Relaxed structures from a DFT study of interstitial Pd in HfZrO4 (P21)

They can include metastable forms and reference structures, such as a clean host or a free molecule. Learned potentials proposed many of the starting structures, and made any amorphous part.

A periodic cell (Hf32O128PdZr32, charge +4), relaxed in r2SCAN:
193
Lattice="10.1016 -10.1551 -0.0009 -10.1016 -10.1551 0.0009 -10.097 0 -10.5312" pbc="T T T"
Hf -8.925 -15.231 -10.362
Hf -9.005 -10.198 -10.36
Hf -3.848 -10.154 -10.384
Hf -19.019 -10.148 -10.364
Hf -13.967 -10.135 -10.361
Hf -9.207 -5.042 -10.414
Hf -13.741 -15.286 -10.336
Hf -13.984 -5.063 -10.345
O -7.838 -6.729 -9.933
Pd -6.443 -5.303 -9.918
O -7.913 -17.033 -9.827
O -12.934 -11.929 -9.817
O -7.894 -11.919 -9.816
O -2.843 -11.906 -9.828
O -12.944 -6.869 -9.814
O -2.824 -6.875 -9.759
O -7.886 -1.8 -9.819
O -15.319 -13.959 -9.523
O -5.17 -8.826 -9.374
O -10.295 -13.95 -9.337
O -5.249 -13.936 -9.322
O -15.348 -8.891 -9.336
O -10.283 -8.872 -9.309
O -0.204 -8.883 -9.347
O -10.297 -3.765 -9.284
O -15.329 -11.449 -9.161
O -10.293 -16.499 -9.117
O -5.224 -16.493 -9.093
O -10.272 -11.412 -9.13
O -5.228 -11.384 -9.147
O -0.167 -11.407 -9.133
O -10.259 -6.334 -9.122
O -7.782 -9.206 -8.834
O -5.123 -6.19 -8.741
O -7.792 -4.496 -8.661
O -7.951 -19.606 -8.622
O -12.967 -14.474 -8.621
O -7.952 -14.53 -8.603
O -2.886 -14.497 -8.604
O -12.982 -9.429 -8.629
O -2.869 -9.434 -8.628
Zr -8.912 -17.761 -8.064
Zr -13.926 -12.669 -8.061
Zr -8.905 -12.708 -8.06
Zr -3.883 -12.674 -8.057
Zr -13.974 -7.604 -8.054
Zr -3.816 -7.674 -7.973
Zr -8.952 -7.6 -8.017
Zr -8.921 -2.468 -8.044
Zr -16.34 -10.149 -7.76
Zr -11.252 -15.215 -7.709
Zr -6.237 -15.224 -7.723
Zr -11.292 -10.14 -7.743
Zr -6.236 -10.148 -7.749
Zr -1.173 -10.144 -7.739
Zr -11.324 -5.058 -7.697
Zr -6.236 -5.131 -7.284
O -7.213 -17.065 -7.187
O -12.28 -11.962 -7.182
O -2.152 -11.973 -7.189
O -7.219 -11.941 -7.197
O -12.265 -6.892 -7.177
O -7.198 -1.848 -7.182
O -7.265 -6.914 -7.091
O -2.182 -6.851 -7.144
O -9.92 -13.958 -6.665
O -4.861 -13.963 -6.677
O -14.968 -8.901 -6.708
O -9.889 -8.887 -6.697
O -4.911 -8.898 -6.675
O 0.169 -8.882 -6.676
O -9.884 -3.816 -6.687
O -4.826 -3.804 -6.606
O -9.903 -16.495 -6.46
O -14.95 -11.427 -6.506
O -9.921 -11.42 -6.472
O -4.853 -11.418 -6.486
O 0.216 -11.425 -6.495
O -4.878 -16.512 -6.403
O -9.917 -6.348 -6.444
O -4.915 -6.389 -6.233
O -7.274 -14.453 -5.979
O -2.191 -14.484 -5.959
O -12.282 -9.401 -5.998
O -7.288 -9.435 -6.017
O -2.244 -9.359 -6.007
O 2.844 -9.411 -6.009
O -2.193 -4.331 -5.955
O -7.322 -4.245 -5.846
Hf -6.242 -17.807 -5.45
Hf -11.272 -12.702 -5.428
Hf -6.216 -12.692 -5.445
Hf -1.176 -12.68 -5.447
Hf -11.262 -7.627 -5.439
Hf -1.174 -7.603 -5.424
Hf -6.199 -2.487 -5.397
Hf -6.277 -7.703 -5.328
Hf -13.949 -10.183 -5.17
Hf -8.924 -15.223 -5.105
Hf -3.865 -15.244 -5.089
Hf -8.934 -10.178 -5.1
Hf -3.858 -10.178 -5.094
Hf 1.166 -10.146 -5.116
Hf -8.993 -5.084 -5.039
Hf -3.833 -5.078 -5.014
O -2.81 -17.045 -4.561
O -7.902 -11.949 -4.561
O -2.84 -11.941 -4.578
O 2.255 -6.81 -4.553
O -2.84 -1.812 -4.569
O 2.245 -11.887 -4.541
O -7.917 -6.851 -4.531
O -2.813 -6.84 -4.509
O -5.263 -14.01 -4.118
O -0.215 -13.953 -4.066
O -10.287 -8.894 -4.073
O -5.228 -8.919 -4.055
O -0.203 -8.885 -4.084
O 4.891 -8.929 -4.143
O -0.19 -3.802 -4.062
O -5.259 -3.81 -4.036
O -5.24 -11.454 -3.874
O -10.28 -11.426 -3.866
O -0.17 -11.424 -3.895
O 4.907 -11.44 -3.912
O -0.168 -6.339 -3.868
O -0.213 -16.509 -3.834
O -5.231 -6.369 -3.755
O -5.134 -16.546 -3.725
O -2.846 -19.633 -3.411
O -2.883 -14.501 -3.361
O -7.904 -9.398 -3.39
O -2.884 -9.446 -3.356
O 2.169 -9.408 -3.411
O 2.115 -14.553 -3.306
O -7.946 -14.506 -3.319
O -2.893 -4.343 -3.304
Zr -3.758 -17.897 -2.871
Zr -8.927 -12.676 -2.82
Zr -3.873 -12.71 -2.81
Zr 1.195 -12.701 -2.803
Zr -8.909 -7.6 -2.783
Zr -3.872 -7.613 -2.761
Zr 1.162 -7.622 -2.83
Zr -3.871 -2.522 -2.781
Zr -6.26 -15.283 -2.561
Zr 3.849 -10.21 -2.605
Zr -1.181 -15.192 -2.477
Zr -11.242 -10.166 -2.47
Zr -1.19 -10.164 -2.503
Zr -6.224 -10.131 -2.489
Zr -1.209 -5.088 -2.49
Zr -6.24 -5.057 -2.434
O 2.939 -12.064 -1.977
O 2.863 -6.992 -1.95
O -7.228 -11.957 -1.929
O -2.162 -11.978 -1.931
O -7.234 -6.896 -1.887
O -2.172 -6.901 -1.905
O -2.165 -1.803 -1.904
O -2.36 -16.892 -1.793
O -4.983 -13.966 -1.513
O 5.139 -8.823 -1.486
O 0.182 -13.956 -1.401
O -9.931 -8.88 -1.403
O -4.875 -8.878 -1.397
O 0.182 -8.892 -1.406
O -4.85 -3.79 -1.376
O 0.145 -3.798 -1.409
O 0.137 -16.499 -1.201
O -9.911 -11.419 -1.203
O -4.826 -11.392 -1.23
O 0.202 -11.428 -1.224
O 5.251 -11.378 -1.234
O 0.143 -6.359 -1.2
O -4.873 -6.337 -1.146
O 2.776 -9.633 -0.844
O 7.842 -9.327 -0.781
O 2.849 -14.476 -0.67
O -2.184 -14.402 -0.732
O -7.248 -9.433 -0.716
O -2.201 -9.417 -0.716
O 4.856 -6.214 -0.721
O -2.178 -4.337 -0.67
O 2.675 -4.282 -0.716
Hf -1.156 -17.77 -0.157
Hf -1.158 -12.662 -0.178
Hf 3.878 -12.675 -0.176
Hf -6.202 -12.547 -0.244
Hf 3.68 -8.007 -0.227
Hf -1.229 -7.654 -0.176
Hf -6.234 -7.613 -0.153
Hf -1.209 -2.51 -0.172

A periodic cell (Hf16O64PdZr16, charge +4), relaxed in r2SCAN with forces of up to 0.24 eV/Å left:
97
Lattice="-0.0046 0 10.5321 10.0993 0 5.2652 -0.0023 10.1551 5.266" pbc="T T T"
O 2.12 1.102 2.018
Zr 3.753 0.018 2.702
O 5.065 1.252 3.71
Zr 1.34 2.529 3.653
O 0.163 6.22 3.887
O 2.636 0.972 4.509
Hf 4.043 2.574 5.083
Hf 1.122 5.098 5.561
O 2.188 3.256 5.672
O 7.413 3.45 6.07
O 9.925 1.039 6.17
O 4.939 1.187 6.338
O 2.383 8.494 6.266
O 4.888 6.326 6.439
O 7.472 0.953 6.726
O 4.913 3.758 6.654
O 2.227 0.757 7.141
O 2.278 5.915 7.096
O 7.29 5.871 7.144
O 0.202 3.951 7.175
Zr 6.283 2.454 7.699
Zr 6.229 7.582 7.746
Zr 1.226 2.389 7.857
Zr 1.195 7.536 7.889
Zr 3.888 5.075 8.016
Zr 8.898 4.943 8.116
O 7.891 3.216 8.629
O 2.897 3.368 8.55
O 7.811 8.393 8.667
O 2.671 8.621 8.862
O 4.931 1.208 8.968
O 10.022 1.073 9.061
O 5.185 6.331 9.116
O 0.13 6.171 9.156
O 5.351 3.782 9.285
O 5.139 8.863 9.296
O 7.478 0.797 9.387
O 0.121 8.727 9.417
O 7.837 5.862 9.723
O 2.71 6.069 9.667
O 9.996 3.736 9.813
O 2.33 1.281 9.973
O 0.272 3.498 9.972
Hf 4.035 2.607 10.283
Hf 8.586 2.211 10.396
Hf 8.832 7.516 10.383
Hf 3.859 7.614 10.363
Hf 6.186 10.065 10.574
Hf 6.237 5.095 10.68
Hf 1.229 5.223 10.737
Hf 1.198 9.979 10.696
O 2.639 3.765 11.182
Pd 1.272 2.383 11.296
O 7.35 8.515 11.32
O 7.43 3.509 11.351
O 2.392 8.495 11.518
O 4.862 1.247 11.606
O 10.003 1.231 11.568
O 4.864 6.336 11.682
O 9.864 6.338 11.766
O 5.033 3.8 11.919
O 4.949 8.831 11.919
O 7.421 0.997 11.975
O 10.029 8.788 11.98
O 7.255 5.935 12.331
O 2.268 6.012 12.384
O 0.423 3.644 12.573
Zr 6.284 2.539 12.994
Zr 6.236 7.56 13.039
Zr 1.152 7.558 13.125
Zr 3.827 10.005 13.132
Zr 3.878 5.08 13.238
Zr 8.838 10.031 13.169
Zr 8.816 5.066 13.275
O 3.123 3.322 13.828
O 7.987 3.284 13.912
O 7.87 8.36 13.926
O 10.005 1.173 14.157
O 2.553 8.735 14.261
O 5.161 6.315 14.362
O 7.534 0.803 14.634
O 5.423 3.774 14.606
O 0.013 8.764 14.616
O 5.119 8.806 14.564
O 7.798 5.904 14.998
O 2.725 5.952 15.003
Hf 8.602 2.209 15.572
Hf 3.834 7.536 15.67
Hf 8.861 7.529 15.677
Hf 1.195 9.786 15.829
Hf 6.1 10.069 15.881
Hf 6.267 5.081 15.979
O 7.33 8.526 16.571
O 9.879 6.243 17.043
O 9.984 8.779 17.24
O 4.894 8.882 17.227
Zr 8.806 10.076 18.379

A periodic cell (Hf16O64PdZr16), relaxed in r2SCAN with forces of up to 0.11 eV/Å left:
97
Lattice="-0.0046 0 10.5321 10.0993 0 5.2652 -0.0023 10.1551 5.266" pbc="T T T"
O 2.124 0.687 1.946
Zr 1.178 2.575 2.459
Zr 3.837 0.026 2.828
O 2.889 3.237 3.349
O 0.211 1.301 3.883
O 5.221 1.288 3.901
O 0.158 6.351 3.861
O 0.168 3.82 4.057
O 7.877 0.718 4.522
O 2.847 0.733 4.598
O 2.818 5.802 4.563
Hf 3.856 2.547 5.113
Hf 1.133 5.073 5.435
Hf 1.156 0.013 5.457
O 2.166 3.276 5.967
O 7.214 3.363 5.953
O 2.172 8.358 5.97
O 9.967 1.29 6.447
O 4.86 1.278 6.488
O 4.818 6.369 6.462
O 4.819 3.828 6.658
O 7.444 0.984 6.971
O 2.129 0.722 7.193
O 2.121 5.793 7.179
O 7.165 5.795 7.193
Zr 1.147 2.56 7.749
Zr 6.194 2.612 7.709
Zr 1.161 7.614 7.733
Zr 6.209 7.629 7.747
Zr 9.09 0.022 8.037
Zr 3.818 0 8.08
Zr 3.824 5.108 8.069
Zr 8.883 5.091 8.053
O 2.847 3.276 8.62
O 7.89 3.277 8.635
O 2.87 8.311 8.603
O 7.944 8.311 8.572
O 0.152 1.276 9.129
O 5.198 6.367 9.116
O 5.149 1.383 9.212
O 0.195 6.342 9.154
O 5.2 3.854 9.307
O 0.209 8.913 9.309
O 5.227 8.904 9.323
O 0.146 3.806 9.352
O 2.807 0.78 9.83
O 2.819 5.8 9.835
O 7.879 5.821 9.82
O 7.946 0.731 9.903
Hf 3.832 7.621 10.349
Hf 8.915 7.616 10.334
Hf 8.895 2.543 10.37
Hf 3.848 2.576 10.372
Hf 1.173 0.01 10.675
Hf 6.211 5.044 10.658
Hf 1.133 5.08 10.705
Hf 6.19 10.144 10.686
Hf 6.169 0.039 10.849
O 7.196 3.233 11.224
O 2.129 8.338 11.215
O 7.209 8.325 11.155
O 2.161 3.297 11.251
O 9.882 1.289 11.749
O 4.841 6.304 11.687
O 9.874 6.359 11.733
O 4.778 1.298 11.805
O 4.837 3.812 11.929
O 9.883 3.823 11.943
O 4.72 8.813 11.866
O 9.91 8.896 11.9
O 7.19 5.694 12.419
O 7.166 0.73 12.502
O 2.124 5.787 12.456
Zr 6.216 7.481 12.879
Zr 6.195 2.58 13.033
Zr 1.136 7.631 12.982
Zr 8.904 0.018 13.325
Zr 3.825 5.079 13.323
Zr 8.911 5.1 13.36
Pd 6.565 9.861 13.545
O 8.066 8.088 13.795
O 7.918 3.247 13.884
O 2.823 8.329 13.879
O 5.189 6.369 14.368
O 5.212 3.833 14.6
O 0.171 8.899 14.579
O 5.085 8.944 14.714
O 7.88 5.797 15.11
Hf 8.86 2.519 15.65
Hf 3.81 7.601 15.641
Hf 8.893 7.62 15.617
Hf 6.188 5.115 15.96
O 7.206 8.371 16.476
O 9.861 6.348 17
O 9.87 3.805 17.208
O 9.88 8.9 17.178
O 4.842 8.903 17.256

A periodic cell (Hf16O64PdZr16, charge +1, atomic moments summing to 1 μB), relaxed in r2SCAN:
97
Lattice="-0.0046 0 10.5321 10.0993 0 5.2652 -0.0023 10.1551 5.266" pbc="T T T"
O 2.132 0.75 1.906
Zr 1.142 2.573 2.447
Zr 3.857 0.066 2.761
O 2.863 3.197 3.387
O 0.168 1.308 3.859
O 5.215 1.28 3.868
O 0.134 6.384 3.867
O 0.183 3.845 4.058
O 2.843 0.726 4.561
O 7.864 0.784 4.556
O 2.834 5.841 4.584
Hf 3.849 2.508 5.14
Hf 1.152 0.028 5.415
Hf 6.206 0.024 5.436
Hf 1.147 5.105 5.441
O 2.197 3.328 5.981
O 7.255 3.304 5.972
O 2.164 8.385 5.971
O 4.831 6.365 6.43
O 4.846 1.298 6.489
O 9.895 1.306 6.455
O 4.871 3.821 6.67
O 2.153 0.758 7.157
O 7.198 0.751 7.176
O 2.121 5.823 7.183
O 7.191 5.806 7.17
Zr 1.165 2.569 7.732
Zr 6.239 2.578 7.729
Zr 1.12 7.66 7.711
Zr 6.221 7.653 7.7
Zr 3.832 5.075 8.005
Zr 3.851 0.137 8.111
Zr 8.903 0.057 8.053
Zr 8.882 5.095 8.055
O 2.858 8.376 8.517
O 2.888 3.248 8.603
O 7.931 3.279 8.618
O 7.914 8.346 8.587
O 5.178 6.363 9.011
O 0.164 1.299 9.128
O 5.239 1.312 9.15
O 0.168 6.385 9.133
O 0.196 3.843 9.334
O 5.227 3.84 9.329
O 0.156 8.933 9.298
O 5.239 8.915 9.293
O 2.826 0.837 9.848
O 7.882 0.761 9.827
O 2.822 5.834 9.798
O 7.867 5.855 9.806
Hf 3.829 7.627 10.132
Hf 3.861 2.601 10.378
Hf 8.922 2.558 10.365
Hf 8.874 7.65 10.366
Hf 1.161 0.024 10.683
Hf 6.193 0.016 10.679
Hf 1.15 5.119 10.698
Hf 6.242 5.064 10.665
O 2.079 8.364 11.113
O 7.242 3.284 11.233
O 7.231 8.404 11.232
O 2.202 3.351 11.257
O 4.964 6.414 11.553
O 4.829 1.306 11.728
O 9.878 1.304 11.741
O 9.874 6.383 11.725
O 9.907 3.838 11.927
O 9.88 8.925 11.916
O 4.878 3.838 11.96
O 4.877 8.96 11.985
O 7.157 0.711 12.441
O 7.23 5.797 12.433
O 2.104 5.762 12.513
Pd 3.546 7.382 12.674
Zr 6.237 2.544 13.007
Zr 6.294 7.599 13.003
Zr 0.941 7.689 13.015
Zr 8.864 0.068 13.338
Zr 8.921 5.103 13.332
Zr 3.861 4.929 13.443
O 7.935 3.266 13.871
O 7.925 8.372 13.867
O 2.608 8.578 14.018
O 5.294 6.282 14.409
O 5.218 3.77 14.64
O 0.085 8.939 14.601
O 5.148 8.897 14.6
O 7.904 5.841 15.084
Hf 8.915 2.574 15.625
Hf 8.897 7.653 15.603
Hf 3.841 7.629 15.668
Hf 6.225 5.098 15.963
O 7.199 8.361 16.452
O 9.855 6.39 17.003
O 9.894 3.846 17.185
O 4.83 8.913 17.186
O 9.818 8.941 17.173

A periodic cell (Hf16O64PdZr16, charge -2), relaxed in r2SCAN with forces of up to 0.23 eV/Å left:
97
Lattice="-0.0046 0 10.5321 10.0993 0 5.2652 -0.0023 10.1551 5.266" pbc="T T T"
O 2.102 0.603 1.935
Zr 1.181 2.503 2.463
O 2.925 3.194 3.288
O 5.275 1.282 3.842
O 0.211 6.32 3.819
O 0.233 1.263 3.857
O 0.216 3.808 4.036
O 2.879 5.759 4.505
O 7.972 0.646 4.624
O 2.87 0.689 4.556
Hf 3.94 2.528 5.05
Hf 6.223 0.001 5.391
Hf 1.217 5.013 5.406
O 2.27 3.226 5.93
O 2.2 8.277 5.894
O 7.262 3.201 5.96
O 9.932 1.24 6.447
O 4.869 1.261 6.438
O 4.856 6.305 6.438
O 4.902 3.776 6.663
O 2.136 0.665 7.14
O 2.212 5.728 7.138
O 7.201 0.658 7.25
O 7.2 5.689 7.18
Zr 1.225 2.5 7.748
Zr 6.248 2.515 7.747
Zr 1.203 7.533 7.688
Zr 6.279 7.624 7.668
Zr 3.919 5.074 8.036
Zr 8.936 5.074 8.033
Zr 3.844 10.141 8.09
O 2.949 8.232 8.541
O 8.025 8.203 8.549
O 2.937 3.229 8.589
O 7.956 3.221 8.641
O 0.179 6.252 9.044
O 0.226 1.219 9.15
O 5.131 1.241 9.064
O 5.254 6.359 9.095
O 0.386 8.769 9.212
O 0.195 3.742 9.314
O 5.304 3.819 9.321
O 5.257 8.89 9.297
O 2.842 0.703 9.798
O 2.861 5.776 9.795
O 7.899 5.849 9.756
Hf 3.902 2.548 10.334
Hf 3.877 7.605 10.305
Hf 8.939 7.572 10.338
Pd 8.314 0.066 10.446
Hf 8.862 2.622 10.418
Hf 1.159 5.04 10.637
Hf 1.133 10.116 10.65
Hf 6.247 5.159 10.704
O 6.869 1.886 10.836
O 2.219 3.24 11.196
O 2.221 8.325 11.189
O 7.248 8.376 11.155
O 7.68 3.898 11.533
O 9.91 6.258 11.659
O 4.823 6.352 11.708
O 4.627 1.236 11.803
O 9.879 1.277 11.805
O 4.971 3.784 11.866
O 10.094 3.763 11.945
O 9.952 8.798 11.862
O 4.853 8.896 11.865
O 2.164 5.723 12.412
O 7.169 5.972 12.436
O 7.028 0.269 12.651
Zr 6.338 2.387 12.779
Zr 1.197 7.563 12.949
Zr 6.221 7.676 12.968
Zr 8.791 4.944 13.167
Zr 8.959 10.062 13.23
Zr 3.909 5.035 13.288
Zr 3.822 10.13 13.257
O 8.039 8.143 13.697
O 7.978 3.014 13.842
O 2.887 8.278 13.823
O 5.241 6.342 14.354
O 5.191 8.869 14.535
O 5.245 3.828 14.581
O 0.206 8.849 14.569
O 7.919 5.646 15.011
Hf 8.939 7.562 15.48
Hf 8.952 2.496 15.623
Hf 3.869 7.545 15.585
Hf 6.241 5.051 15.938
Hf 1.192 10.111 15.947
Hf 5.937 10.127 15.979
O 7.149 8.058 16.386
O 9.905 6.313 16.931
O 9.923 3.773 17.182
O 4.785 8.828 17.154
O 9.969 8.845 17.192
Zr 8.93 10.088 18.649

A periodic cell (Hf16O64PdZr16, charge -2), relaxed in r2SCAN with forces of up to 0.18 eV/Å left:
97
Lattice="-0.0046 0 10.5321 10.0993 0 5.2652 -0.0023 10.1551 5.266" pbc="T T T"
O 2.207 0.663 1.944
Zr 1.223 2.529 2.468
Zr 3.906 0.03 2.85
O 2.924 3.243 3.339
O 0.224 1.289 3.878
O 5.246 1.322 3.898
O 0.19 6.329 3.863
O 0.199 3.806 4.083
O 7.91 0.585 4.449
O 2.872 0.747 4.593
O 2.847 5.769 4.572
Hf 3.893 2.576 5.101
Hf 1.199 0.018 5.455
Hf 1.16 5.046 5.45
O 7.263 3.557 5.939
O 2.183 3.256 5.973
O 2.192 8.347 5.985
O 10.097 1.253 6.415
O 4.873 1.331 6.471
O 4.832 6.396 6.517
O 7.659 1.352 6.646
O 4.82 3.875 6.633
O 2.17 0.699 7.197
O 2.166 5.786 7.185
O 7.179 5.82 7.233
Zr 6.257 2.675 7.624
Zr 1.195 7.599 7.744
Zr 1.176 2.542 7.784
Zr 6.237 7.641 7.795
Zr 3.868 5.115 8.107
Zr 8.906 5.069 8.05
Pd 6.729 0.149 8.315
O 2.885 3.289 8.623
O 2.923 8.294 8.601
O 8.005 8.256 8.557
O 7.922 3.275 8.659
O 0.164 1.251 9.117
O 5.139 1.402 9.156
O 0.23 6.319 9.161
O 5.238 6.384 9.166
O 5.245 3.886 9.334
O 0.289 8.897 9.287
O 0.183 3.783 9.366
O 5.275 8.922 9.362
O 2.837 0.792 9.821
O 7.921 5.797 9.843
O 2.846 5.794 9.854
O 8 0.708 9.977
Hf 8.952 7.593 10.333
Hf 8.933 2.54 10.38
Hf 3.9 2.577 10.368
Hf 3.874 7.625 10.367
Hf 1.153 5.029 10.709
Hf 6.247 5.094 10.733
Hf 6.271 10.122 10.841
O 2.15 8.328 11.204
O 7.237 8.275 11.166
O 2.216 3.282 11.251
O 7.252 3.27 11.253
O 9.928 1.281 11.749
O 4.87 6.349 11.748
O 9.913 6.33 11.741
O 4.833 1.287 11.772
O 4.874 3.82 11.937
O 4.706 8.832 11.856
O 9.939 8.848 11.858
O 9.913 3.803 11.966
O 7.191 0.707 12.483
O 7.22 5.744 12.476
O 2.155 5.772 12.464
Zr 6.227 2.556 13.024
Zr 1.17 7.61 12.975
Zr 6.254 7.693 12.999
Zr 3.884 5.109 13.32
Zr 3.906 10.144 13.335
Zr 9.103 10.097 13.258
Zr 8.912 5.073 13.385
O 8.162 8.092 13.808
O 7.941 3.191 13.914
O 2.825 8.3 13.879
O 5.217 6.395 14.4
O 5.252 3.866 14.594
O 0.213 8.875 14.56
O 5.028 8.88 14.751
O 7.91 5.832 15.117
Hf 8.954 7.609 15.609
Hf 8.781 2.387 15.72
Hf 3.803 7.568 15.665
Hf 1.226 10.144 15.916
Hf 6.197 5.194 15.957
Hf 6.196 10.102 16.081
O 7.231 8.325 16.472
O 9.887 6.311 16.998
O 9.908 8.877 17.149
O 9.921 3.767 17.255
O 4.882 8.902 17.289
Zr 8.931 10.151 18.562

A periodic cell (Hf16O64PdZr16, charge -2), relaxed in r2SCAN with forces of up to 0.17 eV/Å left:
97
Lattice="-0.0046 0 10.5321 10.0993 0 5.2652 -0.0023 10.1551 5.266" pbc="T T T"
O 2.151 0.72 1.911
Zr 1.159 2.562 2.422
Zr 3.875 0.018 2.749
O 2.82 3.264 3.339
O 5.201 1.302 3.824
O 0.145 6.33 3.825
O 0.188 1.285 3.852
O 0.188 3.813 4.007
O 2.838 0.698 4.545
O 7.891 0.764 4.556
Hf 3.821 2.503 5.091
Hf 1.263 5.039 5.327
Hf 6.184 0.093 5.387
O 7.229 3.281 5.902
O 2.184 3.249 5.957
O 2.225 8.394 5.973
O 0.115 6.338 6.342
O 9.883 1.278 6.444
O 4.821 1.308 6.465
O 4.849 6.361 6.463
O 4.872 3.823 6.683
O 2.143 0.696 7.165
O 7.186 0.763 7.171
O 2.221 5.745 7.181
O 7.177 5.765 7.216
Zr 1.164 2.513 7.719
Zr 6.225 2.557 7.718
Zr 1.223 7.628 7.706
Zr 6.229 7.639 7.75
Zr 3.879 5.085 8.049
Zr 8.909 5.099 8.044
Zr 3.851 0.014 8.061
Zr 8.903 0.053 8.069
O 2.885 3.199 8.562
O 7.95 3.254 8.551
O 2.914 8.311 8.584
O 7.939 8.259 8.658
O 0.189 1.245 9.126
O 5.219 1.274 9.102
O 5.228 6.355 9.115
O 0.258 6.391 9.155
O 0.271 3.827 9.284
O 5.204 3.774 9.283
O 0.178 8.902 9.321
O 5.232 8.92 9.306
O 2.813 0.703 9.817
O 7.911 0.812 9.825
O 2.877 5.794 9.838
O 7.881 5.723 9.925
Hf 3.822 2.497 10.327
Hf 8.917 2.55 10.335
Hf 3.878 7.637 10.357
Hf 8.833 7.512 10.539
Hf 6.138 4.972 10.643
Hf 6.268 0.003 10.683
Hf 1.192 5.105 10.711
Hf 1.152 10.141 10.694
O 7.143 3.115 11.077
O 2.108 3.232 11.173
O 2.172 8.334 11.21
O 7.189 8.567 11.161
O 4.858 1.237 11.691
O 9.894 1.266 11.715
O 4.872 6.396 11.686
O 4.633 3.725 11.804
O 9.928 3.796 11.848
O 4.814 8.942 11.895
O 9.913 8.888 11.984
O 7.212 0.658 12.449
O 2.165 5.781 12.443
O 8.113 6.81 12.437
Zr 6.221 2.611 12.943
Zr 6.298 7.784 12.945
Zr 1.156 7.614 13.029
Pd 6.741 5.221 13.148
Zr 9.148 5.085 13.243
Zr 3.928 5.069 13.305
O 8.091 3.11 13.802
O 2.869 8.338 13.863
O 7.792 8.618 14.083
O 5.213 6.444 14.426
O 0.168 8.857 14.644
O 5.197 8.942 14.596
O 5.083 3.8 14.699
O 7.936 5.842 15.138
O 2.865 5.866 15.055
Hf 8.923 2.558 15.577
Hf 8.917 7.637 15.618
Hf 3.891 7.651 15.619
Hf 6.202 5.079 15.975
Hf 1.126 10.135 15.962
O 7.259 8.345 16.557
O 9.895 6.368 16.997
O 9.878 3.841 17.158
O 4.872 8.883 17.188
O 9.91 8.888 17.212
Zr 8.879 10.124 18.632

A periodic cell (Hf16O64PdZr16, charge -2), relaxed in r2SCAN with forces of up to 0.15 eV/Å left:
97
Lattice="-0.0046 0 10.5321 10.0993 0 5.2652 -0.0023 10.1551 5.266" pbc="T T T"
O 2.059 0.472 2.132
Zr 1.208 2.485 2.41
Zr 3.907 0.092 2.818
O 2.926 3.21 3.251
O 0.203 1.304 3.864
O 5.267 1.325 3.898
O 0.193 6.391 3.88
O 0.212 3.858 4.034
O 7.895 0.807 4.549
O 2.894 0.777 4.624
O 2.881 5.796 4.631
Hf 3.874 2.574 5.141
Hf 1.179 0.05 5.431
Hf 6.264 0.055 5.448
Hf 1.166 5.098 5.433
O 2.139 3.245 5.895
O 7.288 3.301 5.984
O 2.194 8.239 6.003
O 4.864 1.311 6.461
O 9.737 1.259 6.538
O 4.868 6.421 6.49
O 4.855 3.853 6.73
O 2.103 0.703 7.222
O 7.183 0.683 7.217
O 2.13 5.63 7.228
O 7.189 5.803 7.246
Zr 1.124 2.558 7.692
Zr 6.243 2.557 7.741
Zr 1.341 7.567 7.838
Zr 6.205 7.636 7.758
Zr 8.934 0.003 8.062
Zr 8.929 5.112 8.089
Zr 3.799 4.959 8.252
O 2.953 2.981 8.436
O 8.017 3.243 8.563
O 7.961 8.331 8.615
O 3.005 8.483 8.585
O 5.211 1.193 9.075
O 0.14 1.306 9.112
O 5.155 6.341 9.184
O 5.42 3.709 9.301
O 0.232 3.882 9.276
O 5.308 8.931 9.322
O 0.218 8.903 9.376
O 2.411 6.425 9.58
O 2.948 0.301 9.807
O 7.901 0.759 9.836
O 7.907 5.826 9.84
Hf 3.725 2.248 10.209
Hf 8.946 2.578 10.328
Hf 3.875 7.723 10.338
Hf 8.97 7.648 10.399
Hf 0.949 5.297 10.581
Hf 6.21 0.035 10.688
Hf 6.198 5.056 10.706
Hf 1.189 0.061 10.802
O 1.828 2.148 10.99
Pd 3.271 4.534 10.971
O 7.316 3.29 11.24
O 7.294 8.416 11.237
O 2.261 8.503 11.301
O 9.89 1.309 11.721
O 4.846 1.36 11.729
O 9.935 6.364 11.724
O 4.846 6.455 11.753
O 9.889 3.841 11.896
O 4.912 8.931 11.895
O 9.954 8.882 11.977
O 5.192 4.01 12.22
O 7.203 0.709 12.449
O 7.237 5.895 12.417
O 2.081 5.85 12.475
Zr 1.18 7.673 13.015
Zr 6.223 7.662 12.989
Zr 6.298 2.56 13.062
Zr 3.83 10.084 13.242
Zr 8.912 0.013 13.339
Zr 8.865 5.127 13.267
Zr 3.883 5.144 13.437
O 2.977 8.164 13.814
O 7.97 3.298 13.905
O 7.923 8.361 13.893
O 10.081 6.433 14.327
O 5.281 6.371 14.432
O 0.214 8.939 14.628
O 5.284 8.878 14.58
O 5.21 3.843 14.723
O 7.873 5.827 15.133
Hf 8.986 2.582 15.642
Hf 8.859 7.692 15.622
Hf 3.896 7.663 15.656
Hf 6.2 5.115 16.026
O 7.212 8.388 16.526
O 9.804 6.459 17.042
O 10.015 3.871 17.133
O 9.914 8.944 17.197
O 4.869 8.96 17.194
